First-principles data

compound  system  method  remark  transition-state energy relative to the separated reactants [eV]  transition-state energy relative to the adsorbed state [eV]  change in transition-state energy on inhibition, inhibited minus uninhibited, most favourable site on each surface [eV]  reaction energy with the products still adsorbed, referenced to the separated reactants [eV]  ΔEr for non-interacting reactants going to non-interacting products [eV]
OH-terminated amorphous SiO2 (4.1 OH nm⁻²)  reaction O-H* + MoCl5 → O-MoCl4* + HCl at a full inhibitor layer of pinacolborane (bound by HBpin + H* → BC6H12O2* + H2; 2.8 per nm²), surface cell area 1.45 nm²  r2SCAN+rVV10  not checked against measurements; one patch of a glass that a learned potential made; the reference layer relaxed to a lower form; the slab has a lower form  1.60  2.22  2.02  1.31  1.54